RuO2 (space group No. 136), Cl interstitial migration, in its equilibrium configuration Cl kicks out a host O atom and occupies its site by RPBE on rescaled r2SCAN geometries (remark: not checked against measurements; run without spin, though r2SCAN would give the crystal moments; an unconverged hop may be higher; reaching this path from the most stable site may cost more) -> migration barrier for diffusion in three dimensions (without zero-point energy) 1.07 eV, migration barrier for diffusion in three dimensions (with zero-point energy from r2SCAN) 1.06 eV
interstitial Ag in amorphous LaAlO3, q = +1, mean over supercells by r2SCAN+rVV10 on r2SCAN geometries (remark: not checked against measurements; a learned potential made the glass) -> barrier to migrate 10 Å from its lowest site 1.97 eV
In-Ga-Zn oxide (amorphous, 2:1:2 metal atomic ratio), O atom (bonded to 3 In at 2.07 to 2.09 Å), no defects, quench #5 by r²SCAN (remark: such values missed their lab check; a learned potential made the glass) -> quadrupole coupling C_Q of ¹⁷O 3.27 MHz, field-gradient asymmetry η 0.53
monoclinic ZrO2 (space group P21/c), Al on Zr's site next to Cl on O's site, charge -1, spin 1/2, on the O site with 3 Zr at a mean 2.09 Å, about C1 symmetry, nucleus: O with 4 Zr at 2.12 to 2.30 Å, 2.12 Å from the atom with the most spin by HSE -> isotropic ¹⁷O hyperfine coupling a 1.20 MHz, axial ¹⁷O hyperfine coupling b (A∥ = a + 2b) -6.53 MHz, quadrupole coupling eQVzz/h of ¹⁷O 0.29 MHz, field-gradient asymmetry η 0.87, net spin on the atom (in its Voronoi cell) 0.073 electrons, net p spin on the atom (in its PAW sphere) 0.015 electrons